Computed values

CuGaRhS4 (P4122); r2SCAN; mean Bader charge on copper atoms: 0.64 e; mean Bader charge on gallium atoms: 1.34 e; mean Bader charge on rhodium atoms: 0.64 e; mean Bader charge on sulfur atoms: -0.65 e
C8H12Li2N2O13 (P2_1/m, monoclinic); r2SCAN+rVV10; mean Bader charge on lithium atoms: 0.91 e; mean Bader charge on carbon atoms: 1.19 e; mean Bader charge on oxygen atoms: -1.26 e; mean Bader charge on nitrogen atoms: -1.26 e; mean Bader charge on hydrogen atoms: 0.63 e
RhNi2V (Pmmn, orthorhombic); r2SCAN; mean Bader charge on vanadium atoms: 1.21 e; mean Bader charge on nickel atoms: -0.26 e; mean Bader charge on rhodium atoms: -0.70 e
spinel lithium tetrachlorozincate; r2SCAN; mean Bader charge on lithium atoms: 0.91 e; mean Bader charge on zinc atoms: 1.20 e; mean Bader charge on chlorine atoms: -0.76 e